DFT results

rock-salt TiN(001) / bcc Mo(110) junction, stacking from bottom to top, 5:7 coincidence cell, strain ≤ 2.6%, close-packed rows rotated by 9° from one crystal to the next
functional: r²SCAN
remark: an idealized interface
bottom TiN net charge per area (Bader partitioning): -1.1 e/nm²
areal Bader charge density of the top Mo: 1.1 e/nm²